an isolated pair of neutral C and Au atoms (lowest electronic state found, the interaction energy over the bare nuclei's repulsion) was studied in scalar-relativistic r2SCAN (remark: not checked against measurements), where its interatomic screening function at 1.1 Å separation equals 0.00413, its interatomic screening function at 1.2 Å separation equals 0.00239, its interatomic screening function at 1.3 Å separation equals 0.00118, its interatomic screening function at 1.4 Å separation equals 0.000353, its interatomic screening function at 1.5 Å separation equals -0.000203 and its interatomic screening function at 1.6 Å separation equals -0.000560.

an isolated system of one neutral nickel atom and one neutral mercury atom (lowest electronic state found, the interaction energy over the bare nuclei's repulsion) was studied in scalar-relativistic r2SCAN (remark: not checked against measurements), where its interatomic screening function at 0.8 Å separation equals 0.0115, its interatomic screening function at 0.9 Å separation equals 0.00792, its interatomic screening function at 1 Å separation equals 0.00553, its interatomic screening function at 1.1 Å separation equals 0.00389, its interatomic screening function at 1.2 Å separation equals 0.00273 and its interatomic screening function at 1.3 Å separation equals 0.00189.

Within scalar-relativistic r2SCAN, an isolated system of one neutral calcium atom and one neutral gallium atom (lowest electronic state found, the interaction energy over the bare nuclei's repulsion) (remark: not checked against measurements) is found to have an interatomic screening function at 0.5 Å separation of 0.0642, an interatomic screening function at 0.6 Å separation of 0.0412, an interatomic screening function at 0.7 Å separation of 0.0280, an interatomic screening function at 0.8 Å separation of 0.0200, an interatomic screening function at 0.9 Å separation of 0.0147 and an interatomic screening function at 1 Å separation of 0.0109.

Within scalar-relativistic r2SCAN, an isolated pair of neutral H and Na atoms (lowest electronic state found, the interaction energy over the bare nuclei's repulsion) (remark: not checked against measurements) is found to have an interatomic screening function at 1.2 Å separation of 0.00672, an interatomic screening function at 1.3 Å separation of -0.000857 and an interatomic screening function at 1.4 Å separation of -0.00708.

Within scalar-relativistic r2SCAN, an isolated system of one neutral hydrogen atom and one neutral cadmium atom (lowest electronic state found, the interaction energy over the bare nuclei's repulsion) (remark: not checked against measurements) is found to have an interatomic screening function at 1.2 Å separation of 0.00380, an interatomic screening function at 1.3 Å separation of 0.00146, an interatomic screening function at 1.4 Å separation of -0.000202 and an interatomic screening function at 1.5 Å separation of -0.00133.

an isolated system of one neutral sodium atom and one neutral lanthanum atom (lowest electronic state found, the interaction energy over the bare nuclei's repulsion) was studied in scalar-relativistic r2SCAN (remark: not checked against measurements; r2SCAN's free La atom has a configuration that isn't the lowest in CCSD(T)), where its interatomic screening function at 0.9 Å separation equals 0.0156, its interatomic screening function at 1 Å separation equals 0.0115, its interatomic screening function at 1.1 Å separation equals 0.00874, its interatomic screening function at 1.2 Å separation equals 0.00683, its interatomic screening function at 1.3 Å separation equals 0.00539 and its interatomic screening function at 1.4 Å separation equals 0.00424.

an isolated system of one neutral hydrogen atom and one neutral argon atom (lowest electronic state found, the interaction energy over the bare nuclei's repulsion) was studied in scalar-relativistic r2SCAN (remark: not checked against measurements), where its interatomic screening function at 2 Å separation equals 0.00238, its interatomic screening function at 2.2 Å separation equals 0.00132, its interatomic screening function at 2.4 Å separation equals 0.000674 and its interatomic screening function at 2.6 Å separation equals 0.000294.

Within scalar-relativistic r2SCAN, an isolated system of one neutral magnesium atom and one neutral argon atom (lowest electronic state found, the interaction energy over the bare nuclei's repulsion) (remark: not checked against measurements) is found to have an interatomic screening function at 0.125 Å separation of 0.438, an interatomic screening function at 0.15 Å separation of 0.385, an interatomic screening function at 0.2 Å separation of 0.298, an interatomic screening function at 0.25 Å separation of 0.234, an interatomic screening function at 0.3 Å separation of 0.190 and an interatomic screening function at 0.35 Å separation of 0.158.

an isolated system of one neutral cesium atom and one neutral tantalum atom (lowest electronic state found, the interaction energy over the bare nuclei's repulsion) was studied in scalar-relativistic r2SCAN (remark: not checked against measurements; lacks spin-orbit coupling, which matters here), where its interatomic screening function at 2 Å separation equals 0.000190, its interatomic screening function at 2.2 Å separation equals 7.79e-05, its interatomic screening function at 2.4 Å separation equals 1.54e-05, its interatomic screening function at 2.6 Å separation equals -1.62e-05 and its interatomic screening function at 2.8 Å separation equals -3.86e-05.

Within scalar-relativistic r2SCAN, an isolated system of one neutral lithium atom and one neutral krypton atom (lowest electronic state found, the interaction energy over the bare nuclei's repulsion) (remark: not checked against measurements) is found to have an interatomic screening function at 2.4 Å separation of 0.000398, an interatomic screening function at 2.6 Å separation of 0.000275, an interatomic screening function at 2.8 Å separation of 0.000204, an interatomic screening function at 3 Å separation of 0.000152 and an interatomic screening function at 3.25 Å separation of 9.64e-05.

an isolated system of one neutral fluorine atom and one neutral thallium atom (lowest electronic state found, the interaction energy over the bare nuclei's repulsion) was studied in scalar-relativistic r2SCAN (remark: not checked against measurements; lacks spin-orbit coupling, which matters here), where its interatomic screening function at 1.5 Å separation equals 0.000387, its interatomic screening function at 1.6 Å separation equals -0.000124 and its interatomic screening function at 1.8 Å separation equals -0.000718.

an isolated pair of neutral Ta and Tl atoms (lowest electronic state found, the interaction energy over the bare nuclei's repulsion) was studied in scalar-relativistic r2SCAN (remark: not checked against measurements; lacks spin-orbit coupling, which matters here), where its interatomic screening function at 1.2 Å separation equals 0.00194, its interatomic screening function at 1.3 Å separation equals 0.00138, its interatomic screening function at 1.4 Å separation equals 0.000987, its interatomic screening function at 1.5 Å separation equals 0.000704, its interatomic screening function at 1.6 Å separation equals 0.000500 and its interatomic screening function at 1.8 Å separation equals 0.000242.

Within scalar-relativistic r2SCAN, an isolated system of one neutral fluorine atom and one neutral titanium atom (lowest electronic state found, the interaction energy over the bare nuclei's repulsion) (remark: not checked against measurements) is found to have an interatomic screening function at 0.4 Å separation of 0.124, an interatomic screening function at 0.45 Å separation of 0.102, an interatomic screening function at 0.5 Å separation of 0.0824 and an interatomic screening function at 0.6 Å separation of 0.0523.

Within scalar-relativistic r2SCAN, an isolated system of one neutral argon atom and one neutral ruthenium atom (lowest electronic state found, the interaction energy over the bare nuclei's repulsion) (remark: not checked against measurements) is found to have an interatomic screening function at 2 Å separation of 0.000346, an interatomic screening function at 2.2 Å separation of 0.000213, an interatomic screening function at 2.4 Å separation of 0.000109, an interatomic screening function at 2.6 Å separation of 5.6e-05, an interatomic screening function at 2.8 Å separation of 2.84e-05 and an interatomic screening function at 3 Å separation of 1.32e-05.

Within scalar-relativistic r2SCAN, an isolated pair of neutral B and F atoms (lowest electronic state found, the interaction energy over the bare nuclei's repulsion) (remark: not checked against measurements) is found to have an interatomic screening function at 0.05 Å separation of 0.723, an interatomic screening function at 0.07 Å separation of 0.649, an interatomic screening function at 0.1 Å separation of 0.558, an interatomic screening function at 0.125 Å separation of 0.492, an interatomic screening function at 0.15 Å separation of 0.435 and an interatomic screening function at 0.2 Å separation of 0.340.

Within scalar-relativistic r2SCAN, the Te + Te system (two neutral atoms in free space) (lowest electronic state found, the interaction energy over the bare nuclei's repulsion) (remark: not checked against measurements) is found to have an interatomic screening function at 1.4 Å separation of 0.00224, an interatomic screening function at 1.5 Å separation of 0.00162, an interatomic screening function at 1.6 Å separation of 0.00114, an interatomic screening function at 1.8 Å separation of 0.000495, an interatomic screening function at 2 Å separation of 0.000119 and an interatomic screening function at 2.2 Å separation of -8.32e-05.

an isolated system of one neutral sulfur atom and one neutral silver atom (lowest electronic state found, the interaction energy over the bare nuclei's repulsion) was studied in scalar-relativistic r2SCAN (remark: not checked against measurements), where its interatomic screening function at 1.2 Å separation equals 0.00460, its interatomic screening function at 1.3 Å separation equals 0.00313, its interatomic screening function at 1.4 Å separation equals 0.00206, its interatomic screening function at 1.5 Å separation equals 0.00128, its interatomic screening function at 1.6 Å separation equals 0.000709 and its interatomic screening function at 1.8 Å separation equals -7.52e-07.

Within scalar-relativistic r2SCAN, an isolated system of one neutral bromine atom and one neutral iodine atom (lowest electronic state found, the interaction energy over the bare nuclei's repulsion) (remark: not checked against measurements) is found to have an interatomic screening function at 0.7 Å separation of 0.0243, an interatomic screening function at 0.8 Å separation of 0.0169, an interatomic screening function at 0.9 Å separation of 0.0119, an interatomic screening function at 1 Å separation of 0.00854, an interatomic screening function at 1.1 Å separation of 0.00628 and an interatomic screening function at 1.2 Å separation of 0.00464.

Within scalar-relativistic r2SCAN, an isolated pair of neutral F and Au atoms (lowest electronic state found, the interaction energy over the bare nuclei's repulsion) (remark: not checked against measurements) is found to have an interatomic screening function at 0.6 Å separation of 0.0343, an interatomic screening function at 0.7 Å separation of 0.0229, an interatomic screening function at 0.8 Å separation of 0.0155, an interatomic screening function at 0.9 Å separation of 0.0105, an interatomic screening function at 1 Å separation of 0.00702 and an interatomic screening function at 1.1 Å separation of 0.00452.

Within scalar-relativistic r2SCAN, an isolated system of one neutral beryllium atom and one neutral potassium atom (lowest electronic state found, the interaction energy over the bare nuclei's repulsion) (remark: not checked against measurements) is found to have an interatomic screening function at 0.7 Å separation of 0.0653, an interatomic screening function at 0.8 Å separation of 0.0503, an interatomic screening function at 0.9 Å separation of 0.0376, an interatomic screening function at 1 Å separation of 0.0278, an interatomic screening function at 1.1 Å separation of 0.0207 and an interatomic screening function at 1.2 Å separation of 0.0156.

Within scalar-relativistic r2SCAN, an isolated system of one neutral beryllium atom and one neutral bismuth atom (lowest electronic state found, the interaction energy over the bare nuclei's repulsion) (remark: not checked against measurements) is found to have an interatomic screening function at 0.45 Å separation of 0.0734, an interatomic screening function at 0.5 Å separation of 0.0611, an interatomic screening function at 0.6 Å separation of 0.0433 and an interatomic screening function at 0.7 Å separation of 0.0305.

an isolated pair of neutral Na and W atoms (lowest electronic state found, the interaction energy over the bare nuclei's repulsion) was studied in scalar-relativistic r2SCAN (remark: not checked against measurements; lacks spin-orbit coupling, which matters here), where its interatomic screening function at 1.5 Å separation equals 0.00169, its interatomic screening function at 1.6 Å separation equals 0.00125, its interatomic screening function at 1.8 Å separation equals 0.000663, its interatomic screening function at 2 Å separation equals 0.000315, its interatomic screening function at 2.2 Å separation equals 9.19e-05 and its interatomic screening function at 2.4 Å separation equals -5.28e-05.

Within scalar-relativistic r2SCAN, an isolated system of one neutral iron atom and one neutral platinum atom (lowest electronic state found, the interaction energy over the bare nuclei's repulsion) (remark: not checked against measurements) is found to have an interatomic screening function at 0.3 Å separation of 0.114, an interatomic screening function at 0.35 Å separation of 0.0875, an interatomic screening function at 0.4 Å separation of 0.0677, an interatomic screening function at 0.45 Å separation of 0.0534, an interatomic screening function at 0.5 Å separation of 0.0427 and an interatomic screening function at 0.6 Å separation of 0.0276.

Within scalar-relativistic r2SCAN, an isolated system of one neutral fluorine atom and one neutral technetium atom (lowest electronic state found, the interaction energy over the bare nuclei's repulsion) (remark: not checked against measurements; r2SCAN's free Tc atom has a configuration that isn't the lowest in CCSD(T)) is found to have an interatomic screening function at 1.4 Å separation of 0.000414, an interatomic screening function at 1.5 Å separation of -0.000406 and an interatomic screening function at 1.6 Å separation of -0.000940.

Within scalar-relativistic r2SCAN, an isolated system of one neutral xenon atom and one neutral iridium atom (lowest electronic state found, the interaction energy over the bare nuclei's repulsion) (remark: not checked against measurements; lacks spin-orbit coupling, which matters here) is found to have an interatomic screening function at 1.2 Å separation of 0.00278, an interatomic screening function at 1.3 Å separation of 0.00195, an interatomic screening function at 1.4 Å separation of 0.00136, an interatomic screening function at 1.5 Å separation of 0.000940, an interatomic screening function at 1.6 Å separation of 0.000645 and an interatomic screening function at 1.8 Å separation of 0.000292.

Within scalar-relativistic r2SCAN, an isolated pair of neutral Co and Hg atoms (lowest electronic state found, the interaction energy over the bare nuclei's repulsion) (remark: not checked against measurements) is found to have an interatomic screening function at 0.35 Å separation of 0.0864, an interatomic screening function at 0.4 Å separation of 0.0672, an interatomic screening function at 0.45 Å separation of 0.0532, an interatomic screening function at 0.5 Å separation of 0.0427, an interatomic screening function at 0.6 Å separation of 0.0274 and an interatomic screening function at 0.7 Å separation of 0.0176.

an isolated system of one neutral scandium atom and one neutral platinum atom (lowest electronic state found, the interaction energy over the bare nuclei's repulsion) was studied in scalar-relativistic r2SCAN (remark: not checked against measurements), where its interatomic screening function at 0.3 Å separation equals 0.118, its interatomic screening function at 0.35 Å separation equals 0.0920, its interatomic screening function at 0.4 Å separation equals 0.0722, its interatomic screening function at 0.45 Å separation equals 0.0571, its interatomic screening function at 0.5 Å separation equals 0.0458 and its interatomic screening function at 0.6 Å separation equals 0.0305.

Within scalar-relativistic r2SCAN, an isolated system of one neutral niobium atom and one neutral silver atom (lowest electronic state found, the interaction energy over the bare nuclei's repulsion) (remark: not checked against measurements) is found to have an interatomic screening function at 0.3 Å separation of 0.122, an interatomic screening function at 0.35 Å separation of 0.0980, an interatomic screening function at 0.4 Å separation of 0.0776, an interatomic screening function at 0.45 Å separation of 0.0617, an interatomic screening function at 0.5 Å separation of 0.0502 and an interatomic screening function at 0.6 Å separation of 0.0345.

Within scalar-relativistic r2SCAN, an isolated pair of neutral Mo and Ag atoms (lowest electronic state found, the interaction energy over the bare nuclei's repulsion) (remark: not checked against measurements) is found to have an interatomic screening function at 1.3 Å separation of 0.00252, an interatomic screening function at 1.4 Å separation of 0.00179, an interatomic screening function at 1.5 Å separation of 0.00126, an interatomic screening function at 1.6 Å separation of 0.000870, an interatomic screening function at 1.8 Å separation of 0.000384 and an interatomic screening function at 2 Å separation of 0.000124.

Within scalar-relativistic r2SCAN, an isolated system of one neutral indium atom and one neutral osmium atom (lowest electronic state found, the interaction energy over the bare nuclei's repulsion) (remark: not checked against measurements; lacks spin-orbit coupling, which matters here) is found to have an interatomic screening function at 1.1 Å separation of 0.00374, an interatomic screening function at 1.2 Å separation of 0.00264, an interatomic screening function at 1.3 Å separation of 0.00186, an interatomic screening function at 1.4 Å separation of 0.00131, an interatomic screening function at 1.5 Å separation of 0.000916 and an interatomic screening function at 1.6 Å separation of 0.000624.

Within scalar-relativistic r2SCAN, an isolated pair of neutral I and Pt atoms (lowest electronic state found, the interaction energy over the bare nuclei's repulsion) (remark: not checked against measurements) is found to have an interatomic screening function at 0.4 Å separation of 0.0592, an interatomic screening function at 0.45 Å separation of 0.0464, an interatomic screening function at 0.5 Å separation of 0.0372, an interatomic screening function at 0.6 Å separation of 0.0250, an interatomic screening function at 0.7 Å separation of 0.0168 and an interatomic screening function at 0.8 Å separation of 0.0115.

an isolated pair of neutral Sc and Ni atoms (lowest electronic state found, the interaction energy over the bare nuclei's repulsion) was studied in scalar-relativistic r2SCAN (remark: not checked against measurements), where its interatomic screening function at 1.8 Å separation equals -0.000536.